## monoclinic HfO2 [P21/c], Se substitutional on O (Se_O), on O bonded to 4 Hf at 2.20 Å on average, magnetization 0 μB per cell at charge +6 and 1 μB per cell at charge +5, not the lowest-energy form at charge +6
HISS results
remark: it has rearranged away from the named sites; one charge is never the lowest (negative U); an unsure charge correction
mass-weighted displacement ΔQ between the charge states (+6/+5): 9.24 amu^½ Å
largest displacement of an atom between the charge states (+6/+5): 0.71 Å